First-principles data

When ordered Sc0.25Ga0.25Al0.5N in R3m, No. 160 is calculated with LAK, the m_h* (harmonic average over directions) is 0.767 mₑ. When HfMoNi6 in P-6m2, No. 187 is calculated with r2SCAN+rVV10, the DOS near E_F (about ±0.2 eV) is 0.678 states/eV per atom.